Task: estimate the r²SCAN result for the (1 0 1) facet of ZrPdAu2 (Pmmn).
Answer: electron work function 4.81 eV

Task: estimate the r²SCAN result for the (310) surface of Pt8Al (C2/m).
Answer: electron work function 5.14 eV

Q: What does r²SCAN give for the (11-21) surface of NdCo3Si2 (P6/mmm) (no spin)?
A: The electron work function is 4.02 eV.

Task: estimate the r²SCAN result for the (10-12) facet of Pt3In2 (P6_3/mmc).
Answer: electron work function 4.85 eV

Task: estimate the r²SCAN result for the (010) surface of Ti2TaSiB2 (Cmcm).
Answer: electron work function 3.73 eV

Q: What does r²SCAN give for the (112) surface of MnIrGa2 (I4/mmm)?
A: The electron work function is 4.55 eV.

Q: What does r²SCAN give for the (001) surface of HfTiWGa4 (I-4m2)?
A: The electron work function is 3.75 eV.

Task: estimate the r²SCAN result for the (10-14) facet of Sc2PS (R-3m).
Answer: electron work function 3.20 eV

Task: estimate the GGA-PBEsol result for the (0 0 1) facet of Ti2BeN (Cmcm).
Answer: electron work function 3.82 eV

Q: What does r²SCAN give for the (1 3 0) facet of Sc7O6N2 (Cmcm)?
A: The electron work function is 1.77 eV.

Task: estimate the r²SCAN result for the (2 0 1) facet of ordered TiOs2Sn0.5Si0.5 (P4/mmm).
Answer: electron work function 4.42 eV

Q: What does r2SCAN+rVV10 give for the (0 0 1) facet of CsLi3Ba3Pt3 (P4/nmm)?
A: The electron work function is 2.08 eV.

Task: estimate the r2SCAN+rVV10 result for the (1 0 0) facet of Ba5Ge3O (P4/ncc).
Answer: electron work function 1.92 eV

Task: estimate the r²SCAN result for the (10-10) surface of Ti4Fe3Co (R-3m).
Answer: electron work function 3.75 eV

Q: What does r²SCAN give for the (001) surface of Zr2TiMoSi2 (P-4m2)?
A: The electron work function is 2.82 eV.

Q: What does r²SCAN give for the (201) surface of CoSeS (P213)?
A: The electron work function is 5.16 eV.

Task: estimate the DFT-LDA result for the (4 1 1) facet of Zr4MoGe3 (I4/mcm).
Answer: electron work function 4.01 eV

Q: What does r²SCAN give for the (01-15) facet of Ta2B2C (R-3m)?
A: The electron work function is 4.10 eV.

Task: estimate the r²SCAN result for the (2 1 0) facet of ordered RhGa0.5Al0.5 (Fm-3m).
Answer: electron work function 4.52 eV

Q: What does r²SCAN give for the (0 1 0) facet of LiGeB6 (Cmce)?
A: The electron work function is 4.72 eV.

Q: What does r²SCAN give for the (20-1) surface of Nb2PSe2 (P21/m)?
A: The electron work function is 4.89 eV.

Q: What does DFT-LDA give for the (12-2) surface of CsHf2Te3Se (P21/m)?
A: The electron work function is 3.61 eV.

Task: estimate the r²SCAN result for the (1 1 1) facet of ordered PtGe0.5Si0.5 (P2_1/m).
Answer: electron work function 4.96 eV

Q: What does r²SCAN give for the (31-2) surface of FeSi (C2/m)?
A: The electron work function is 4.70 eV.

Task: estimate the r2SCAN+rVV10 result for the (1 1 0) facet of La3Pt3Bi4 (I-43d).
Answer: electron work function 3.90 eV

Task: estimate the r2SCAN+rVV10 result for the (3 0 1) facet of ordered Sn0.2Ge0.8 (I4_1/a).
Answer: electron work function 4.61 eV

Q: What does r²SCAN give for the (0001) surface of AcSn3 (P63/mmc)?
A: The electron work function is 3.60 eV.

Q: What does r²SCAN give for the (3 1 0) facet of WGa4 (Im-3m)?
A: The electron work function is 4.15 eV.

Q: What does r²SCAN give for the (0 1 0) facet of TaPd3 (Pmmn)?
A: The electron work function is 4.83 eV.

Task: estimate the r²SCAN result for the (1 1 0) facet of TiPdPt2 (P4/mmm).
Answer: electron work function 4.56 eV

Q: What does r²SCAN give for the (3 0 1) facet of ZnSbTe (Pnma)?
A: The electron work function is 4.94 eV.

Q: What does r²SCAN give for the (1 0 0) facet of Sc2Rh3Ga9 (C2/c)?
A: The electron work function is 4.61 eV.